compound  theory  remark  barrier height for holes going from the film to the substrate [eV]  barrier height for electrons going from the substrate to the film [eV]
film of InGaN2(110) [wurtzite (10-10)] on PtS(101)  r2SCAN+rVV10 with HSE06 band edges  -  -0.62  -0.59
film of Mg2Ge(110) on hexagonal CdS(10-10)  r2SCAN+rVV10 with HSE06 band edges  -  1.45  -0.32
P-4m2 AlInAs2(001) [zincblende (100)] on F-43m CuBr(100), fit 2  r2SCAN+rVV10 with HSE06 band edges  not checked against measurements  0.11  -0.68
F-43m BN(100) on I-43m Li3NbO4(100)  r2SCAN+rVV10 with HSE06 band edges  -  2.12  2.43
P-4m2 AlGaAs2(112) [zincblende (110)] on Fd-3m Si(110), fit 3  HSE06 hybrid DFT  not checked against measurements  -0.16  0.48
Cmce LaOS(111) on Pnma BaBr2(001)  r2SCAN+rVV10 with HSE06 band edges  -  2.06  -0.62
film of MgF2(110) on YCuS2(100)  r2SCAN+rVV10 with HSE06 band edges  -  -5.40  1.58
film of PtS(101) on CdCN2(01-12)  r2SCAN+rVV10 with HSE06 band edges  -  0.88  -1.15